| Crystal | Space group | System | Functional | Remark | Result |
|---|---|---|---|---|---|
| ordered W0.5Mo0.5STe | P3m1 | neutral Mo-on-Te antisite (next to 3 Mo), 24-atom cell, from the pure elements | DFT-PBE | doubtful: it includes the strain energy of another functional's geometry | formation energy 3.43 eV |
| ordered Ga0.75Al0.25As | Pmm2 | substitutional In on the Ga site (site 2 of 2), 1 in 12 | PET-MAD-S 1.6 (machine-learned potential) | - | substitution energy 0.25 eV |